Simulation summary

bare Ir(111), surface Ir atom (bonded to 9 Ir, and to C of the adsorbate; 0.1 Å above the adsorbate-free surface's top heavy atom) beside reacted AlHMe2 (split into CH3Al (on Ir), H (on Ir) and CH3 (on Ir)), coverage 0.98 per nm² | RPBE ΔSCF on r²SCAN+rVV10 geometries (remark: its lab check passed, but had no case like this; other products may be lower) | Ir 4f7/2 XPS peak position on a Fermi-referenced binding-energy scale calibrated with one measured line 60.51 eV | XPS chemical shift of Ir 4f7/2 from the substrate component -0.30 eV